Simulation summary

Calculations on the Ti-Nb-Pt-Al compound TiNbPtAl in Pmmm with r²SCAN yield a quadrupole coupling size (Nb) of 15.4 MHz, a highest NQR line (Nb) of 2.41 MHz, a field gradient Vzz (Al) of -1.94 ×10²¹ V/m², a field gradient's asymmetry (Al) of 0.31, a quadrupole coupling size (Al) of 6.88 MHz and a highest NQR line (Al) of 2.02 MHz.
Calculations on the copper magnesium zinc sulfide CuMgZn₂S₄ in I4̄2m with r²SCAN yield a quadrupole coupling size (Mg) of 0.868 MHz, a highest NQR line (Mg) of 0.260 MHz, a field gradient Vzz (Zn) of 0.21 ×10²¹ V/m², a field gradient's asymmetry (Zn) of 0.00, a quadrupole coupling size (Zn) of 0.628 MHz and a highest NQR line (Zn) of 0.188 MHz.
Calculations on ZrTiO4 in P21/c with r²SCAN yield a quadrupole coupling size (Ti) of 16.8 MHz and a highest NQR line (Ti) of 3.34 MHz.
Calculations on the scandium gallium arsenide Sc₅Ga₂As₂ in Cmce with r²SCAN yield a quadrupole coupling size (As) of 10.1 MHz and a highest NQR line (As) of 5.18 MHz.
Calculations on Eu₂Be₂GeO₇ in P4̄2₁m with r²SCAN yield a quadrupole coupling size (Ge) of 4.91 MHz and a highest NQR line (Ge) of 0.814 MHz.
With r2SCAN+rVV10, we obtain for Zn₃AsI₂Cl in Pm a quadrupole coupling size (Cl) of 21.0 MHz and a highest NQR line (Cl) of 10.5 MHz.
Calculations on the gallium vanadium oxide GaVO₄ in Pnc2 with r²SCAN yield a quadrupole coupling size (V) of 8.07 MHz and a highest NQR line (V) of 1.55 MHz.
With r²SCAN, we obtain for the strontium magnesium fluoride SrMg₂F₆ in P3̄1m a quadrupole coupling size (Mg) of 1.56 MHz, a highest NQR line (Mg) of 0.469 MHz, a field gradient Vzz (F) of -2.64 ×10²¹ V/m² and a field gradient's asymmetry (F) of 0.26.
Calculations on NbOI₂ in C2 with r2SCAN+rVV10 yield a quadrupole coupling size (O) of 1.56 MHz and a highest NQR line (O) of 0.467 MHz.
Calculations on Sr2YCu2NiO7 in Ima2 with r2SCAN+U yield a quadrupole coupling size (Ni) of 30.8 MHz and a highest NQR line (Ni) of 15.4 MHz.
Calculations on the copper molybdenum oxide CuMoO₄ in P1̄ with r2SCAN+U yield a quadrupole coupling size (Mo) of 5.76 MHz and a highest NQR line (Mo) of 1.56 MHz.
Calculations on the Sr-Pd-In compound SrPd₂In in Pmma with r²SCAN yield a quadrupole coupling size (In) of 236 MHz and a highest NQR line (In) of 39.3 MHz.
With r²SCAN, we obtain for the Ba-Cu-Zn compound BaCuZn in C2/m a quadrupole coupling size (Cu) of 22.6 MHz, a highest NQR line (Cu) of 12.5 MHz, a field gradient Vzz (Zn) of 4.38 ×10²¹ V/m², a field gradient's asymmetry (Zn) of 0.30, a quadrupole coupling size (Zn) of 12.9 MHz and a highest NQR line (Zn) of 3.81 MHz.
With r2SCAN+rVV10, we obtain for the rubidium calcium uranium selenide Rb₂Ca₂USe₆ in C2/m a quadrupole coupling size (Ca) of 0.651 MHz, a highest NQR line (Ca) of 0.139 MHz, a field gradient Vzz (U) of 2.63 ×10²¹ V/m² and a field gradient's asymmetry (U) of 0.29.
With r²SCAN, we obtain for the strontium lanthanum zinc oxide SrLa₂ZnO₅ in I4/mcm a quadrupole coupling size (La) of 28.5 MHz, a highest NQR line (La) of 5.47 MHz, a field gradient Vzz (Zn) of -4.48 ×10²¹ V/m², a field gradient's asymmetry (Zn) of 0.00, a quadrupole coupling size (Zn) of 13.2 MHz and a highest NQR line (Zn) of 3.96 MHz.
Calculations on CsZnBP₂O₈ in P1̄ with r²SCAN yield a quadrupole coupling size (Zn) of 5.19 MHz, a highest NQR line (Zn) of 1.54 MHz, a field gradient Vzz (B) of 0.135 ×10²¹ V/m², a field gradient's asymmetry (B) of 0.55, a quadrupole coupling size (B) of 0.133 MHz and a highest NQR line (B) of 0.070 MHz.
With r²SCAN, we obtain for Bi₂CuSbO₆ in P2₁/c a quadrupole coupling size (Cu) of 44.7 MHz, a highest NQR line (Cu) of 25.6 MHz, a field gradient Vzz (Sb) of 10.5 ×10²¹ V/m², a field gradient's asymmetry (Sb) of 0.35, a quadrupole coupling size (Sb) of 138 MHz and a highest NQR line (Sb) of 40.6 MHz.
Calculations on C₉H₁₂BrNO₃S in P1̄ with r2SCAN+rVV10 yield a quadrupole coupling size (S) of 7.51 MHz, a highest NQR line (S) of 3.81 MHz, a field gradient Vzz (Br) of 73.1 ×10²¹ V/m², a field gradient's asymmetry (Br) of 0.04, a quadrupole coupling size (Br) of 546 MHz and a highest NQR line (Br) of 273 MHz.
Calculations on Ba₂ZrSeS₃ in Immm with r2SCAN+rVV10 yield a quadrupole coupling size (Zr) of 15.6 MHz, a highest NQR line (Zr) of 4.62 MHz, a field gradient Vzz (Se) of -2.50 ×10²¹ V/m² and a field gradient's asymmetry (Se) of 0.03.
With r²SCAN, we obtain for the La-Y-Cu compound LaY₂Cu in P4mm a quadrupole coupling size (Cu) of 6.30 MHz and a highest NQR line (Cu) of 3.15 MHz.
Calculations on RbSH in R3m with r2SCAN+rVV10 yield a quadrupole coupling size (H) of 0.159 MHz, a highest NQR line (H) of 0.119 MHz, a field gradient Vzz (S) of 20.0 ×10²¹ V/m², a field gradient's asymmetry (S) of 0.00, a quadrupole coupling size (S) of 33.6 MHz and a highest NQR line (S) of 16.8 MHz.
Calculations on CaMg₂SbN in P4/mmm with r²SCAN yield a quadrupole coupling size (Mg) of 19.6 MHz, a highest NQR line (Mg) of 5.88 MHz, a field gradient Vzz (Sb) of 18.2 ×10²¹ V/m², a field gradient's asymmetry (Sb) of 0.00, a quadrupole coupling size (Sb) of 239 MHz and a highest NQR line (Sb) of 71.8 MHz.
Calculations on CsMgMn2I8 in R-3 with r2SCAN+U+rVV10 yield a quadrupole coupling size (Mg) of 0.236 MHz, a highest NQR line (Mg) of 0.071 MHz, a field gradient Vzz (Mn) of -0.33 ×10²¹ V/m², a field gradient's asymmetry (Mn) of 0.00, a quadrupole coupling size (Mn) of 2.66 MHz and a highest NQR line (Mn) of 0.797 MHz.
With r²SCAN, we obtain for the V-Au-Al compound V₂AuAl in I4/mmm a quadrupole coupling size (Al) of 7.05 MHz and a highest NQR line (Al) of 2.12 MHz.